{"formula": "rhombohedral LaAlO3", "sg": "R-3c", "case": "Mg on Al's site next to Mg on Al's site", "xc": "HSE06", "remark": "a level of Mg_Al–Mg_Al may be missing", "pair binding energy (positive means attraction) for (Mg(Al)–Mg(Al))′′ from Mg(Al)′ + Mg(Al)′ [eV]": -0.27}